Relaxed structures from a DFT study of these cases:
- Ag in place of one Ti atom in the top plane of the Ti(0001) surface
- Ag in place of one Ti atom 2.2 Å below the Ti(0001) surface
- Ag in place of one Ti atom 4.5 Å below the Ti(0001) surface

They can include metastable forms, forms that only their symmetry keeps from distorting, and reference structures, such as a clean host or a free molecule. Many lattices were held, and may come from another functional. Learned potentials proposed many of the starting structures, and made any amorphous part.

A slab (1 Ag and 41 Ti atoms), relaxed in rev-vdW-DF2 with the first 14 atoms held:
42
Lattice="7.7096 0 0 -3.8548 6.6767 0 0 0 25" pbc="T T F"
Ti 6.058 0.318 5.5
Ti 1.101 1.272 5.5
Ti 3.855 2.225 5.5
Ti -1.101 3.179 5.5
Ti 1.652 4.133 5.5
Ti 4.405 5.087 5.5
Ti -0.551 6.041 5.5
Ti 4.406 0.636 7.805
Ti -0.551 1.59 7.805
Ti 2.203 2.543 7.805
Ti 4.956 3.497 7.805
Ti 0 4.451 7.805
Ti 2.753 5.405 7.805
Ti -2.203 6.359 7.805
Ti 1.106 1.282 10.14
Ti 3.861 2.218 10.141
Ti -1.101 3.18 10.133
Ti -0.561 6.04 10.14
Ti 6.056 0.298 10.159
Ti 1.671 4.143 10.159
Ti 4.389 5.1 10.159
Ti 4.418 0.641 12.428
Ti -0.569 1.573 12.415
Ti 2.193 2.553 12.428
Ti 4.95 3.525 12.414
Ti 0.026 4.445 12.414
Ti -2.205 6.348 12.429
Ti 2.754 5.407 12.569
Ti -1.1 3.182 14.734
Ti 6.055 0.342 14.826
Ti 1.088 1.259 14.757
Ti 3.849 2.248 14.757
Ti 1.635 4.121 14.824
Ti 4.427 5.082 14.824
Ti -0.53 6.039 14.757
Ti -0.494 1.648 16.937
Ti 4.977 3.424 16.936
Ti -0.073 4.475 16.936
Ti 4.349 0.651 16.966
Ti 2.221 2.493 16.966
Ti -2.164 6.405 16.966
Ag 2.756 5.408 17.155

A slab (1 Ag and 41 Ti atoms), relaxed in rev-vdW-DF2 with the first 14 atoms held:
42
Lattice="7.7096 0 0 -3.8548 6.6767 0 0 0 25" pbc="T T F"
Ti 6.058 0.318 5.5
Ti 1.101 1.272 5.5
Ti 3.855 2.225 5.5
Ti -1.101 3.179 5.5
Ti 1.652 4.133 5.5
Ti 4.405 5.087 5.5
Ti -0.551 6.041 5.5
Ti 4.406 0.636 7.805
Ti -0.551 1.59 7.805
Ti 2.203 2.543 7.805
Ti 4.956 3.497 7.805
Ti 0 4.451 7.805
Ti 2.753 5.405 7.805
Ti -2.203 6.359 7.805
Ti 6.066 0.327 10.149
Ti 1.092 1.274 10.149
Ti 3.851 2.224 10.137
Ti -1.096 3.17 10.149
Ti 1.654 4.14 10.136
Ti 4.411 5.085 10.137
Ti -0.549 6.042 10.194
Ti 4.423 0.66 12.409
Ti 2.2 2.562 12.426
Ti 4.947 3.486 12.426
Ti 0.014 4.429 12.411
Ti 2.773 5.402 12.426
Ti -2.226 6.361 12.411
Ti -0.547 1.59 12.461
Ag -0.544 6.044 14.648
Ti 6.088 0.25 14.807
Ti 1.155 1.33 14.807
Ti 3.841 2.246 14.848
Ti -1.17 3.194 14.807
Ti 1.682 4.142 14.847
Ti 4.404 5.064 14.847
Ti 4.399 0.578 16.945
Ti -0.545 1.591 16.922
Ti -0.039 4.494 16.945
Ti -2.138 6.378 16.945
Ti 2.198 2.533 17.041
Ti 4.977 3.497 17.041
Ti 2.754 5.42 17.041

A slab (1 Ag and 41 Ti atoms), relaxed in rev-vdW-DF2 with the first 14 atoms held:
42
Lattice="7.7096 0 0 -3.8548 6.6767 0 0 0 25" pbc="T T F"
Ti 6.058 0.318 5.5
Ti 1.101 1.272 5.5
Ti 3.855 2.225 5.5
Ti -1.101 3.179 5.5
Ti 1.652 4.133 5.5
Ti 4.405 5.087 5.5
Ti -0.551 6.041 5.5
Ti 4.406 0.636 7.805
Ti -0.551 1.59 7.805
Ti 2.203 2.543 7.805
Ti 4.956 3.497 7.805
Ti 0 4.451 7.805
Ti 2.753 5.405 7.805
Ti -2.203 6.359 7.805
Ti 6.051 0.333 10.138
Ti 1.091 1.257 10.138
Ti 3.826 2.22 10.118
Ti -1.084 3.177 10.138
Ti 1.662 4.161 10.118
Ti 4.425 5.065 10.118
Ti -0.551 6.041 10.129
Ti 4.343 0.682 12.43
Ti 2.196 2.593 12.439
Ti 4.915 3.465 12.439
Ti 0.072 4.48 12.43
Ti 2.8 5.383 12.44
Ti -2.214 6.28 12.431
Ag -0.551 1.587 12.487
Ti 6.038 0.308 14.805
Ti 1.12 1.257 14.804
Ti 3.832 2.225 14.836
Ti -1.099 3.201 14.803
Ti 1.663 4.152 14.836
Ti 4.418 5.066 14.837
Ti -0.55 6.04 14.779
Ti -0.549 1.588 16.91
Ti 4.402 0.615 16.963
Ti 2.184 2.542 16.974
Ti 4.969 3.478 16.975
Ti -0.013 4.462 16.962
Ti 2.763 5.42 16.975
Ti -2.183 6.363 16.964
